Ca4SbTe2Br [Cccm]
functional: sX-LDA
onset of strong absorption (10 per μm): 2.417 eV
reflectance at 589 nm: 24.59 %
refractive index at 589 nm: 2.955
extinction coefficient at 589 nm: 0.182
refractive index at 193 nm: 1.742
extinction coefficient at 193 nm: 1.831